At the MACE-MPA-0 (machine-learned potential) level, LaPdGe2Si (#107) (-1% biaxial strain parallel to (100)) shows a lowest optical phonon frequency at Γ (imaginary shown as negative) of 86.31 1/cm.

At the hybrid DFT (HSE06) level, ZrTiAg (P4/nmm) shows a lowest optical phonon frequency at Γ (imaginary shown as negative) of 79.67 1/cm.

According to DFT (LDA), FeS (#129) (uniaxially strained by -1% along [100]) has a lowest optical phonon frequency at Γ (imaginary shown as negative) of 259.7 1/cm.

According to r2SCAN+rVV10, ScHf2NbO8 (#82) has a calculated band-gap energy of 3.68 eV.

At the DFT (r2SCAN) level, CaRu2Ga3 (#191) shows a bulk resistivity at room temperature of 47.5 micro-ohm cm.

At the hybrid DFT (HSE06) level, AgZnAlSe3 (Cm) shows a calculated E_g (direct) of 1.694 eV.

According to DFT (LDA), Ag2GaScS4 (#82) (remark: without LO-TO splitting) has an ω_max(Γ) of 375 1/cm.

At the vdW-DF3-opt1 level, Mg3Hf5ZrIn3 (#2) (remark: doubtful: it includes the strain energy of another functional's geometry) shows an energy relative to the composition-weighted average of MgZr2In and MgHf2In in their P4/mmm forms of -0.969 meV atom⁻¹.

At the DFT (LDA) level, MgHfRh4Zn2 (#123) shows a formation energy from the elements of -0.66 eV/atom.

According to AM05, Cu7Ge (#225) has a DOS near E_F (about ±0.2 eV) of 0.263 states/eV per atom.

According to DFT (r2SCAN), SnSe2 (#122) (uniaxially strained by -4.5% along [110]) (remark: without LO-TO splitting) has an ω_max(Γ) of 242 1/cm.

At the DFT (PBEsol) level, Hf2SnAs3 (#115) (with the lattice vectors of Hf2GeAs3) shows a bulk resistivity at room temperature of 23.1 micro-ohm cm.